First-principles data

crystal, symmetry, theory, atomic volume [Å^3/atom]
CuHg4Se5, I-4m2, r²SCAN+rVV10, 27
Ti2BiNaO6, P1, DFT-r2SCAN, 12
Lu2S, P-3m1, DFT-r2SCAN, 24
ZrKS2, R-3m, DFT-r2SCAN, 23